{"formula": "calcium bismuth phosphide (Ca5BiP2)", "sg": "#140", "xc": "r2SCAN+rVV10", "conduction-band density-of-states effective mass [mₑ]": 0.61, "effective DOS Nc (T = 300 K) [cm⁻³]": 1.2e+19, "splitting between the lowest CB and the next like-spin CB [eV]": 0.29, "effective mass of a hole (m*h) [mₑ]": 1.5, "mh* (DOS) [mₑ]": 1.9, "effective density of states in the valence band at 300 K [cm⁻³]": 6.7e+19}
{"formula": "Cs6Br3Cl2", "sg": "C2/m", "xc": "r2SCAN+rVV10", "conduction-band density-of-states effective mass [mₑ]": 2.8, "effective DOS Nc (T = 300 K) [cm⁻³]": 1.2e+20, "splitting between the lowest CB and the next like-spin CB [eV]": 0.45, "effective mass of a hole (m*h) [mₑ]": 2.8, "mh* (DOS) [mₑ]": 2.5, "effective density of states in the valence band at 300 K [cm⁻³]": 9.8e+19}
{"formula": "calcium silver fluoride (CaAg6F12)", "sg": "#2", "xc": "r2SCAN", "conduction-band density-of-states effective mass [mₑ]": 12, "effective DOS Nc (T = 300 K) [cm⁻³]": 1e+21, "splitting between the lowest CB and the next like-spin CB [eV]": 0.05, "effective mass of a hole (m*h) [mₑ]": 11, "mh* (DOS) [mₑ]": 12, "effective density of states in the valence band at 300 K [cm⁻³]": 9.9e+20}
{"formula": "BiMnO3", "sg": "Pnma", "xc": "r2SCAN+U", "conduction-band density-of-states effective mass [mₑ]": 1.7, "effective DOS Nc (T = 300 K) [cm⁻³]": 5.8e+19, "splitting between the lowest CB and the next like-spin CB [eV]": 0.80, "effective mass of a hole (m*h) [mₑ]": 2.2, "mh* (DOS) [mₑ]": 4.3}